molybdenum tetraboride (space group Immm)
functional: DFT-PBEsol
volume: 8.4 Å³/atom

zirconium trichloride (space group P63/mcm), +1.6% equibiaxial strain in (0001)
functional: r²SCAN+D3(BJ)
remark: doubtful: the k-points may have missed a band edge, or a crossing of bands
density of states within about 0.2 eV of the Fermi level: 0.059 states/eV per atom

ZrVN2 (space group P4/mmm)
functional: DFT-PBEsol
remark: doubtful
spin polarisation near the Fermi level: 25.58 %
largest spin moment on one atom: 0.520 μB

Sc3AlO6 (space group R3)
functional: RPBE
volume: 11.3 Å³/atom

Ruddlesden-Popper strontium orthostannate (space group I4/mmm), -2% equibiaxial strain in (001)
functional: rigid-ion Morse (force field)
energy relative to the unstrained cell: 9.325 meV/atom
mean in-plane stress, positive in tension: -5.211 GPa

WSSe, freestanding sheet
functional: GFN1-xTB (tight binding)
hole mass (harmonic mean over directions): 0.755 m_e

Bi2Se (space group P-3m1)
functional: DFT (LDA)
density of states within about 0.4 eV of the Fermi level: 0.499 states/eV per atom

Zr2CN (space group C2/c)
functional: SevenNet-l3i5 (machine-learned potential)
volume: 12.8 Å³/atom

indium monosulfide, freestanding sheet, ε_xx = +2.4%, other strain components zero, x ∥ shortest lattice vector
functional: PBE+D3(BJ)+SOC
ionization energy: 6.23 eV

wurtzite GaN (space group P63mc), +2% uniaxial strain along [1-100], other dimensions held
functional: GLLB-SC
computed band gap: 2.69 eV
experimental value: unstrained GaN (hexagonal, P63mc): band gap = 3.5 eV (0 K)

cubic STO (space group Pm-3m)
functional: DFT-PBEsol
remark: doubtful
lowest optical phonon at the zone centre (negative if imaginary): -69.76 cm⁻¹

Pb4SnSeTe4 (space group P4mm)
functional: LAK
remark: doubtful
density of states within about 0.2 eV of the Fermi level: 0.361 states/eV per atom

zinc telluride (space group P63/mmc)
functional: DFT-PBE
density: 6.608 g/cm³
mean distance to the nearest neighbour: 2.894 Å
lattice constant a: 4.088 Å
lattice constant c: 6.703 Å
mean distance from the Zn site to its 8 nearest neighbours: 3.009 Å
experimental value: ZnTe (F-43m): density = 5.51 g/cm³ (300 K)

RuNi2Cu2 (space group C2/m), +3% equibiaxial strain in (100)
functional: DFT (LDA)
net moment: 0.13 μB/atom

Fe5Ni2 (space group C2/m)
functional: DFT-PBE
net moment: 2.01 μB/atom

CoAuAl (space group P3m1)
functional: EAM (force field)
remark: doubtful: it relaxed to a cell whose proportions differ from the given one's by over 8%; without LO-TO splitting
top optical phonon: 266 cm-1

CoCu (space group P-6m2), same cell size and shape as CoPd
functional: DFT-PBEsol
density of states within about 0.2 eV of the Fermi level: 1.131 states/eV per atom
mean Fermi velocity: 2.873 10⁵ m/s
spin polarisation near the Fermi level: -68.34 %
largest spin moment on one atom: 1.737 μB

InB3P4 (space group P-43m)
functional: DFT-PBEsol
remark: doubtful
shear modulus (Hill average): 70.89 GPa
Young's modulus (Hill average): 179.0 GPa
elastic constant C11: 207.5 GPa
elastic constant C12: 84.67 GPa
elastic constant C44: 78.01 GPa
Poisson's ratio (Hill average): 0.263

Ge2Si3 (space group Imm2), under uniaxial strain of +1% in the [001] direction
functional: DFT-r2SCAN
remark: doubtful
mean electron mass: 0.27 m_e

ScInN2 (space group C2/m)
functional: PET-OMat-S (machine-learned potential)
energy of formation: -0.81 eV/atom

LaYAl2O6 (space group I-42m)
functional: AM05
mean electron mass: 0.61 m_e

Ga2AlAs3 (space group P3m1)
functional: PBE+D3(BJ)
energy of formation: -0.34 eV/atom

SnSi7 (space group Amm2), +1% equibiaxial strain in (001)
functional: DFT-PBEsol
remark: doubtful: differences from other cells or methods may come from unequal k-meshes, smearings or other settings
lowest optical phonon at the zone centre (negative if imaginary): 53.82 cm⁻¹

Mn2FeO6, freestanding sheet
functional: BLYP
remark: not the ground state
net moment: 0.89 μB/atom